Simulation summary

At the r2SCAN+rVV10 with dielectric-dependent hybrid r2SCAN band edges level, F-43m InP(100) on F-43m CuBr(100), fit 2 (remark: not checked against measurements) shows an E_v(InP) - E_v(CuBr) of -0.07 eV and an E_c(InP) - E_c(CuBr) of -1.21 eV.
At the r2SCAN+rVV10 with HSE06 band edges level, a cubic Si(110)/orthorhombic LiB3O5(100) stack shows an E_v(Si) - E_v(LiB3O5) of 5.20 eV and an E_c(Si) - E_c(LiB3O5) of -2.10 eV.
At the r2SCAN+rVV10 with HSE06 band edges level, F-43m ZnSe(110) on Pnma Sr3SiO(100) shows an E_v(ZnSe) - E_v(Sr3SiO) of -1.81 eV and an E_c(ZnSe) - E_c(Sr3SiO) of -0.15 eV.
At the r2SCAN+rVV10 with dielectric-dependent hybrid r2SCAN band edges level, a tetragonal InGaAs2(112) [zincblende (110)]/tetragonal ZnSnP2(110) stack, lattice match 3 (remark: not checked against measurements) shows an E_v(InGaAs2) - E_v(ZnSnP2) of 0.43 eV and an E_c(InGaAs2) - E_c(ZnSnP2) of -0.76 eV.
At the r2SCAN+rVV10 with HSE06 band edges level, a tetragonal AlGaAs2(100) [zincblende (110)]/cubic Ge(110) stack (remark: not checked against measurements) shows an E_v(AlGaAs2) - E_v(Ge) of -0.97 eV and an E_c(AlGaAs2) - E_c(Ge) of 0.11 eV.
At the r2SCAN+rVV10 with HSE06 band edges level, I-42d ZnSnAs2(110) on I-42d CuGaTe2(110) (remark: not checked against measurements) shows an E_v(ZnSnAs2) - E_v(CuGaTe2) of -0.09 eV and an E_c(ZnSnAs2) - E_c(CuGaTe2) of -0.65 eV.
According to r2SCAN+rVV10 with HSE06 band edges, an orthorhombic Si2N2O(010)/trigonal SrMg2Bi2(10-11) stack has an E_v(Si2N2O) - E_v(SrMg2Bi2) of -3.39 eV and an E_c(Si2N2O) - E_c(SrMg2Bi2) of 2.70 eV.
According to r2SCAN+rVV10 with HSE06 band edges, a monoclinic Ca3V2O8(100)/trigonal SrSb2O6(10-11) stack has an E_v(Ca3V2O8) - E_v(SrSb2O6) of 0.74 eV and an E_c(Ca3V2O8) - E_c(SrSb2O6) of 0.88 eV.